Simulation summary

When S substituting for Ti at the coincidence interface of C54 TiSi2(001) with N-terminated wurtzite AlN(000-1) (substituting for Ti 1.2 Å from the interface plane, one solute atom per 0.79 nm², matched at 4:9 surface cells, rotated by 0.1°, AlN strained by 2.5% and 1.9%, with a the shortest axis and c the longest) is calculated with DFT (r2SCAN) (remark: not checked against measurements; an idealized interface, with no sites tried inside the AlN), the segregation energy E_seg (zero: solute substituting in bulk TiSi2, negative: bound) is -1.89 eV.
When the Bi_Hf defect in Hf in P6_3/mmc is calculated with PBEsol on r2SCAN geometries (remark: not checked against measurements), the solution energy of Bi relative to bulk Bi is -0.17 eV.
We ran ωB97M-V//ωB97X-D3(BJ) on the gas-phase dissociative ionization e⁻ + Ru(CO)(tBu-dad) → Ru(CO) + tBu-dad⁺ + 2 e⁻ (tBu-dad: 1,4-di-tert-butyl-1,4-diazabutadiene) (remark: not checked against measurements; a ground state's spin is unsure) and found that its E_th (thermochemical, 0 K) is 10.79 eV.
We ran DFT (r2SCAN) on the C_i–As_Si center in 4H-SiC (4H polytype, charge 0, Cs symmetry, local vibrational mode: the highest of 2, mainly a stretch of C-C) and found that its harmonic isotope shift ν(¹³C) − ν(¹²C) for substitution of the defect C atom is -31.1 1/cm and its ¹²C→¹³C isotope shift of the harmonic frequency for one C atom 1.40 Å from the defect's C is -23.2 1/cm.
We ran harmonic transition-state theory on r2SCAN+rVV10//rev-vdW-DF2 on the reaction RhCl(PF3)2* + H* → Rh(PF3)2* + HCl* on Rh(111) precovered with 5.1 H per nm² (1.57 nm² of surface per periodic cell) (remark: the same calculation in rev-vdW-DF2 missed its lab check on clean surfaces' barriers; it may split as it lands; the barrier may be too low, as DFT didn't follow the whole path; DFT didn't follow the whole path; the slab's lower magnetic state isn't used; may be too fast, as any rise to the separated fragments isn't counted) and found that its log10 of the forward rate constant in s⁻¹ at 200 °C, per site at unit coverages is -4.8, its log10 of the forward rate constant in s⁻¹ at 300 °C, per site at unit coverages is -1.3 and its log10 of the forward rate constant in s⁻¹ at 400 °C, per site at unit coverages is 1.2.
We ran PBE0-D3(BJ)/SMD//B3LYP-D4 with no outer waters on the aqueous conversion of [Bi(C5H7O2)(OH)(H2O)2]⁺ (roughly square pyramidal, singlet, ligand bound by 2 carbonyl O) to [Bi(C5H7O2)(OH)(H2O)3]⁺ (pentagonal pyramidal, singlet, ligand bound by 2 carbonyl O) (balanced by liquid water; ligand, in any protonation state: acetylacetonate) (remark: not checked against measurements) and found that its standard Gibbs free energy change at 25 °C is 4.2 kJ/mol.
We ran rev-vdW-DF2 on the band of the antisymmetric N-C stretch of CH3 bonded to N (mixed with the bend of OH bonded to two Al; rock of CH3 bonded to N; one mode per cell) at the reacting site before the step O-H* + O-SiMe2(NMe2)* → (O)2SiMe2* + HNMe2 (earlier: SiMe2(NMe2)2 binds at O-H and loses NMe2 as HNMe2) on surface-hydroxylated α-Al2O3(0001) with bridge-bonded OH at an areal density of 15.3 nm⁻² (cell covering 1.4 square nanometres) and found that its average interatomic distance in the bonds that stretch is 1.461 Å.
We ran DFT (PBEsol) on the band of the bend of OH bonded to Si (mixed with the Si-O stretch of OH bonded to Si; one mode per cell) at the reacting site after the step H2O(g) → OH* + H* (at the two atoms of one dimer (bare Si and bare Si)) on clean Si(001)-2×1 (2.4 nm² cell) (remark: not checked against measurements; the product may have lower forms) and found that its per-cell infrared absorption intensity for light polarized normal to the surface is 81 km/mol.
We ran HSE06-D3(BJ)//r2SCAN+rVV10 with a CCSD(T) cluster correction on the reaction N-Si(SiCl3)(NH2)2* + NH3 → N-Si(NH2)3* + SiHCl3 (co-reactant's ligand exchange; following N-H* + Si2Cl6 → N-Si(SiCl3)Cl2* + HCl and then N-Si(SiCl3)Cl2* + NH3 → N-Si(SiCl3)Cl(NH2)* + HCl and then N-Si(SiCl3)Cl(NH2)* + NH3 → N-Si(SiCl3)(NH2)2* + HCl; the grafted Si is bonded to one NH of the surface; SiCl3 = trichlorosilyl) on β-Si3N4(0001) with NH2 at 6.0 × 10¹⁴ cm⁻² and NH at 6.0 × 10¹⁴ cm⁻² (calculated in a cell of 1.50 square nanometers) (remark: r2SCAN+rVV10 missed its lab check on barriers) and found that its forward barrier from the adsorbed state is 0.78 eV, its transition-state energy relative to the separated reactants is 0.40 eV, its transition-state energy relative to the adsorbed products is 1.37 eV and its overall E_a (max. rise from any state to a later state, incl. desorption) is 0.78 eV.
When an N atom (in C2H6N; bonded to 2 C, and to Al of the surface) of reacted ZrCp(NMe2)3 (split into C9H17N2Zr (on Al and N) and C2H6N (on Al)) on pristine AlN(10-10) (at a coverage of 0.59/nm²) is calculated with PBEsol ΔSCF on r2SCAN+rVV10 geometries (remark: not checked against measurements; other products may be lower), the N 1s core-level binding-energy shift relative to N bonded to 2 C and Zr in gaseous ZrCp(NMe2)3, averaged over 3 such atoms is -0.46 eV.
We ran DFT (r2SCAN) on carbon substituting for oxygen together with added hydrogen near the amorphous HfO2/amorphous InGa3Zn2O8 interface (0.1 Å into the a-HfO2 from interface 1) (remark: one site in one model; one charge is only metastable; includes a wider rearrangement of the stack; its depth differs with its charge; the same calculation in HSE06 missed its lab check) and found that its +5/+4 trap level above the valence band edge of amorphous InGa3Zn2O8 is 3.31 eV, its +1/0 trap level above the valence band edge of amorphous InGa3Zn2O8 is 3.43 eV and its +1/-1 trap level above the valence band edge of amorphous InGa3Zn2O8 is 2.78 eV.
We ran r2SCAN+rVV10 on P42/nmc tetragonal ZrO2:(La,H), La on 3.12% of cation sites, H on 1.56% of anion sites (fully relaxed, single Zr31LaO63H SQS) and found that its ECN of La is 7.7, its d_mean(La), bond length is 2.370 Å, its ECN of Zr is 6.6, its d_mean(Zr), bond length is 2.153 Å, its ECN of O is 3.3 and its d_mean(O), bond length is 2.157 Å.
We ran DFT (r2SCAN) on the Sn_P defect in ordered Ga0.25Al0.75P in P-43m (atomically ordered alloy) (remark: this charge state isn't settled) and found that its net atomic charge of Sn from Bader analysis, defect charge state +2 is -0.52 e.
We ran LC-ωPBE-D3(BJ)/SMD//B3LYP-D4 with no outer waters on the aqueous equilibrium [Sr(H2O)9]²⁺ + C10H12N2O8⁴⁻ ⇌ [Sr(C10H12N2O8)(H2O)3]²⁻ + 6 H2O (ligand, in any protonation state: ethylenediaminetetraacetate) (remark: the same calculation in ωB97M-V/SMD missed its lab check; the method's mean absolute error on like measurements is 10.4 log units) and found that its lg K for complex formation at 25 °C is 27.8.
We ran ωB97M-V/C-PCM//B3LYP-D4 on the aqueous cleavage of the In-O bond of InCl2(H2O)-OIn(OH)2(H2O) (a cluster model of In2O3) by water (3 further explicit waters, in pure water, hydrolysis) (remark: this method missed its lab check; the metal has fewer neighbors than in many solids, so may react far more easily than its film; the metal may hold too few waters; ωB97M-V's barriers on metals are below measured ones; forms with a further bridge, which can be much lower, were left out) and found that its activation free energy at 25 °C (largest rise from the reactants or any earlier minimum) is 36.8 kJ/mol and its log10 of the per-bond transition state theory rate in s⁻¹ at 25 °C in pure H2O is 6.3.
When the O atom (of those within 4 Å) whose 1s level changes most at an O vacancy (charge 0) in amorphous InGaO_x (In/Ga = 1/1) is calculated with r2SCAN with a full core hole (remark: such values missed their lab check; a learned potential made the glass; some sites may ionize in a larger cell; some sites aren't minima in HSE06; some sites include a lasting rearrangement of the glass), the O K-edge XAS centroid (528–548 eV, 1 eV broadening, calibrated to the measured ZnO peak), averaged over the 3 sites bonded to 3 In and 1 Ga is 538.29 eV, the O K-edge XAS centroid (528–548 eV, 1 eV broadening, calibrated to the measured ZnO peak), averaged over the 5 sites bonded to 1 In and 2 Ga is 539.01 eV, the shift in the O K-edge absorption threshold from that of the same atom with no defect, average of 32 sites is -0.30 eV, the edge-onset shift ΔE in the O K-edge absorption spectrum versus the same atom in the defect-free host, lowest of 32 sites is -1.14 eV, the O K-edge XANES onset shift vs. the same atom without the defect (max of 32 sites) is 0.45 eV and the 1σ width of the distribution of O K-edge absorption onset shifts over 32 sites is 0.32 eV.
We ran r2SCAN on r2SCAN+rVV10 geometries on a free-standing (110)-cut membrane of rutile-structured TiO2 (P42/mnm) comprising 6 cationic layers (2×1, no adsorbates, 2 Gd_Ti + 1 V_O / 38 Å², dopants in the outermost cation layer) (remark: the same calculation in r2SCAN+rVV10 missed its lab check; includes a lasting rearrangement of the host) and found that its energy of segregation from the middle of the film (negative if exothermic) is -0.395 eV per Gd.
We ran optB88-vdW//rev-vdW-DF2 on the reaction CH3C(O)CC(CH3)O* → CH3CCC(CH3)O* + O* on Al/Rh-terminated RhAl(110) precovered with 5.9 O per nm² (1.01 nm² cell) (remark: the same calculation in rev-vdW-DF2 missed its lab check on clean surfaces' barriers; the surface itself rearranges) and found that its activation energy from the adsorbed reactant is 0.65 eV, its transition-state energy relative to the separately adsorbed products is 1.11 eV and its change in transition-state energy from the clean surface, with both energies relative to the gas is -0.09 eV.
We ran hybrid DFT (HSE06) on the Pt_i defect in ζ-Nb2O5 (remark: a lower state may be missing; spin-orbit coupling matters here, and is left out; less sure for a partly filled d or f shell; the host's gap is unsure; this method missed its lab check) and found that its ε(4+/2+) − E_v is 2.66 eV and its E_c − ε(4+/2+) is 1.42 eV.
We ran r2SCAN+rVV10 on rock salt-type ZnO:Ca (41.7% of cations) (fully relaxed, single Zn28Ca20O48 SQS) and found that its cell volume divided by the number of cation sites is 22.76 Å^3.
We ran r2SCAN+rVV10 on a gain peak (mostly the C-O stretch of CO bonded to W; the lower in wavenumber of 2 such) in the infrared difference spectrum (after less before, reacting groups only, field normal to the surface, 20 cm-1 line width) of the step W(CO)5* → W(CO)4* + CO* (earlier: W(CO)6 dissociates at its bond to CO) on clean (0001) surface of ruthenium (cell covering 1.0 square nanometres) (remark: not checked against measurements; the product may have lower forms) and found that its increase in infrared intensity per cell (equivalent single line of the same height) is 54 km/mol.
When the La_Ga defect in ordered Ga0.875Al0.125As in F-43m (alloy with ordered site occupancy, 4a crystallographic site with 4 adjacent arsenic atoms, 2.46 Å away on average) is calculated with DD-RSH-CAM (remark: a further charge may be stable), the stable dopant charge state q (the only one) is 0.00 e.
When the conversion of Ni(CH3C(O)CHC(CH2)O) to Ni plus CH3C(O)CHC(CH2)O (all adsorbed) on a NiAl(100) slab terminated by Al atoms is calculated with optB88-vdW//rev-vdW-DF2 (remark: this method puts whole depositions too far uphill), the ΔE_r (each adsorbed species calculated separately) is -0.43 eV.
When a Ga atom (bonded to 4 O at 1.75 to 1.94 Å; 3.3 Å from the defect's centre; 4.8 Å into the amorphous InGaZnO4 from the interface) at an O vacancy with added H (charge +3; 2.4 Å into the amorphous InGaZnO4 from the interface) in a stack of a-SiO2 on a-InGaZnO4 (model 2) is calculated with PBEsol ΔSCF on HSE06 geometries (remark: atoms' shifts narrowly missed their lab check; one small model of the interface; includes a wider rearrangement of the stack; an unsure alignment; atoms move off their sites; the passivant doesn't stay bonded at the defect), the E_B(Ga 2p, with defect) − E_B(Ga 2p, same atom without defect) is 0.65 eV, the Ga 2p core-level shift in the initial-state approximation, with respect to the same atom in the absence of the defect is 0.69 eV and the Ga 2p ΔBE, final-state part (with defect minus without, same atom) is -0.04 eV.